[PBEsol] In5P3As2 (C2): transverse elastic wave velocity in the polycrystal = 2.416 km s⁻¹, Debye temperature from elastic wave velocities = 269.4 K
[PBEsol] Bi2O2Te (I4/mmm), Cl substitutional on Te (Cl(Te)), 1 in 5: energy of substitution = -1.03 eV
[PBEsol+DMFT] TiAu2 (I4/mmm), Si substitutional on Ti (Si(Ti)), 1 in 9: largest screened d-shell local moment in the paramagnetic phase = 0.461 μB, largest instantaneous d-shell magnetic moment = 1.685 μB
[TM] SrMgAu2Ga2 (10-10) (P-3m1), 15.4 Å film (remark: doubtful: it includes the strain energy of another functional's geometry): surface energy per unit area = 1.31 J/m2
[r2SCAN] Mn2FePtPd8 (Cm): mean density of states in a window of roughly ±0.4 eV centred on EF = 0.677 states/eV per atom, spin polarization near the Fermi level = -23.43 %, largest single-site spin moment (m_max) = 4.226 μB
[HSE06] Mo5Al3 (I4/mcm): calculated band gap = 0.00 eV
[r2SCAN+SOC] Pd5In2Ge (Pbam), Si substitutional on In (Si(In)), 1 in 8 (remark: doubtful: it includes the strain energy of another functional's geometry): energy of substitution = 0.15 eV
[PBEsol+SOC] hexagonal InGaO3, Gd substitutional on In (Gd(In)), 1 in 6: net magnetic moment of the simulation cell (spin only) = 6.954 μB, largest single-site spin moment (m_max) = 6.726 μB, maximum on-site orbital magnetic moment (absolute value) = 0.020 μB
[SOGGA] Mg2NdSi2 (P4/mmm): atomic volume = 20.3 Å^3/atom
[HISS] In3Se (10-10) (R-3m), 5.7 Å film (remark: doubtful): workfunction = 3.96 eV
[PBEsol] CsBrClF (P6_3mc): calculated band gap = 2.75 eV
[r2SCAN] Au9CuAg2 (Cmmm): speed of sound (longitudinal, polycrystalline) = 3.214 km s⁻¹, transverse elastic wave velocity in the polycrystal = 1.144 km s⁻¹, Debye temperature from elastic wave velocities = 150.4 K
[PBEsol] D022 NbAl3 (I4/mmm), Mg substituting for Nb, 1 in 9: energy of substitution = 2.51 eV
[HSE06] LiMnF4 (010) (P2_1/c), 7.0 Å film: magnetization M = 0.67 Bohr magnetons per atom
[rev-vdW-DF2] TlTaOBr4 (C2): unit-cell parameter a = 13.22 Å, b-axis lattice constant = 3.885 Å, c-axis lattice parameter = 7.751 Å, D_calc = 6.312 g/cc, average nearest-neighbor distance ⟨dNN⟩ = 2.495 Å, average nearest-neighbor distance for tantalum atoms = 1.939 Å
[SOGGA11] W2P3 (C2/m): mean density of states in a window of roughly ±0.4 eV centred on EF = 0.351 states/eV per atom
[HSE06] RuIr3O8 (R-3), neutral missing Ir atom (v(Ir)), 24-atom cell: mean density of states in a window of roughly ±0.4 eV centred on EF = 0.326 states/eV per atom
[HSE06] Sr3In2P4 (001) (Pnnm), 8.6 Å film: CBM depth below vacuum = 2.92 eV
[PET-OMAD-S (machine-learned potential)] Ti4TaRu3Cu2 (R3m): elastic constant C44 = 32.29 GPa, Poisson's ratio (Hill) = 0.401, speed of sound (longitudinal, polycrystalline) = 4.989 km s⁻¹, transverse elastic wave velocity in the polycrystal = 2.033 km s⁻¹, Debye temperature from elastic wave velocities = 281.7 K
[PET-OMat-S (machine-learned potential)] CuAl2Se4 (P-42m), Sb substitutional on Se (Sb(Se)), 1 in 16: energy of substitution = 1.37 eV
[HSE06] Al2SiO5 (Pnnm), C substitutional on O (C(O)) (site 4 of 4), 1 in 20: energy of substitution = 9.03 eV
[TM] Ti2InS (R3m), neutral missing In atom (v(In)), 28-atom cell: mean density of states in a window of roughly ±0.4 eV centred on EF = 0.809 states/eV per atom
[r2SCAN] KCdAs (100) (P4/nmm), 6.8 Å film: CBM depth below vacuum = 2.97 eV
[r2SCAN] Tl2RuCl2Br4 (110) (C2/m), 11.3 Å film: largest single-site spin moment (m_max) = 1.414 μB